Simulation summary

[DFT (LDA)] NaYF₄ (R3̄m): lowest optical phonon at the zone centre (negative if imaginary) = 110.3 cm⁻¹
[DFT (r2SCAN)] AlNbO₄ (P4̄m2): lowest optical phonon at the zone centre (negative if imaginary) = 13.57 cm⁻¹
[DFT (PBEsol)] CsCuO2 (Cmcm), +1.5% biaxial strain in the (001) plane, other dimensions held: lowest optical phonon at the zone centre (negative if imaginary) = 51.47 cm⁻¹
[SevenNet-l3i5 (machine-learned potential)] ZnSn₄S₅ (I4/mmm): lowest optical phonon at the zone centre (negative if imaginary) = -124.0 cm⁻¹